DFT results

Q: What does HSE06 give for Si$_{0.6}$Ta$_{0.34}$Al$_{0.06}$O$_{1.834}$N$_{0.204}$ glass (remark: a learned potential made the glass)?
A: The theoretical E$_g$ including tail states is 3.914 eV.

Task: estimate the r²SCAN result for Al$_{0.65}$Si$_{0.35}$O$_{1.391}$N$_{0.19}$ glass (remark: a learned potential made the glass).
Answer: energy of formation (E$_{form}$) -2.776 eV/atom

Task: estimate the r²SCAN+rVV10 result for amorphous Si63H19N18 at 2.310 g/cm³ (remark: a learned potential made the glass).
Answer: isotropic pressure 1.4 GPa

Task: estimate the r²SCAN result for amorphous Hf68Ta32 oxide (remark: a learned potential made the glass).
Answer: ε$_s$ 18.857

Q: What does r²SCAN give for Si$_{0.76}$Al$_{0.24}$O$_{1.102}$N$_{0.519}$ glass (remark: a learned potential made the glass)?
A: The energy of formation (E$_{form}$) is -2.268 eV/atom.

Task: estimate the HSE06 result for interstitial Ti in Ta$_{28.57}$O$_{71.43}$ glass (at.%) (mean across sites) (remark: this method failed its lab check; a learned potential made the glass).
Answer: transition level (+4/+3) above E$_v$ 2.97 eV, transition level (+4/+3) below E$_c$ 1.92 eV, triple donor level (+3/+2) above E$_v$ 3.92 eV, triple donor level (+3/+2) below E$_c$ 0.97 eV, double donor level (+2/+1) above E$_v$ 4.03 eV and double donor level (+2/+1) below E$_c$ 0.86 eV

Q: What does r²SCAN+rVV10 give for amorphous Hf67Y33 oxynitride with 28% N (remark: a learned potential made the glass)?
A: The harmonic phonon specific heat at 100 K is 0.127 kJ/(kg K), the harmonic phonon specific heat at 150 K is 0.186 kJ/(kg K), the harmonic phonon specific heat at 200 K is 0.232 kJ/(kg K), the harmonic phonon specific heat at 250 K is 0.265 kJ/(kg K), the harmonic phonon specific heat at room temperature is 0.290 kJ/(kg K) and the harmonic phonon specific heat at 400 K is 0.320 kJ/(kg K).

Q: What does r²SCAN with HSE06's shift give for Ge$_{42}$Te$_{35}$Se$_{23}$ glass (remark: a learned potential made the glass)?
A: The n (λ = 1550 nm) is 3.783.

Task: estimate the r²SCAN+rVV10 result for (TiO$_2$)$_{0.571}$(HfO$_2$)$_{0.286}$(La$_2$O$_3$)$_{0.143}$ glass (remark: a learned potential made the glass; this method failed its lab check; its conductivities tend to be low).
Answer: κ at room temperature in the Allen-Feldman model 0.843 W m⁻¹ K⁻¹ and α(300 K) 0.347 mm²/s

Q: What does r²SCAN+rVV10 give for (SiO$_2$)$_{0.73}$(BaO)$_{0.17}$(GeO$_2$)$_{0.1}$ glass (remark: a learned potential made the glass)?
A: The mean Born effective charge (BEC) on barium atoms is 2.58 e, the mean Born effective charge (BEC) on germanium atoms is 3.04 e, the mean Born effective charge (BEC) on oxygen atoms is -1.68 e and the mean Born effective charge (BEC) on silicon atoms is 3.20 e.

Q: What does r²SCAN+rVV10 give for amorphous Sn48Zn34W18 oxide (remark: a learned potential made the glass; this method failed its lab check; its conductivities tend to be low)?
A: The κ at room temperature in the Allen-Feldman model is 0.697 W m⁻¹ K⁻¹ and the α(300 K) is 0.287 mm²/s.

Q: What does r²SCAN+rVV10 give for Si$_{40}$N$_{35}$H$_{25}$ glass (at.%, mass density 2.355 g cm⁻³) (remark: a learned potential made the glass)?
A: The mean Born effective charge (BEC) on hydrogen atoms is -0.46 e, the mean Born effective charge (BEC) on nitrogen atoms is -2.57 e and the mean Born effective charge (BEC) on silicon atoms is 2.52 e.